Calculated properties

With PBEsol, we obtain for cubic cesium strontium ruthenium oxide Cs2SrRuO6 in Fm-3m, no. 225 a formation enthalpy of -1.53 eV/atom.